[DFT-LDA] C12H4I4O2S4 (P-1, no. 2), external pressure of 4 GPa: calculated band gap = 0.00 eV
[GGA-PBEsol] Mg5Cu (P4/mmm, no. 123): ΔH_f = -0.01 eV per atom
[vdW-DF2] In2CuCo2 (I4/mmm, no. 139), -2.4% strain applied along the [100] axis: magnetic moment per atom = 0.55 Bohr magnetons per atom
[rev-vdW-DF2] MnPb2Te4 (R-3m, no. 166): ΔH_f = -0.18 eV per atom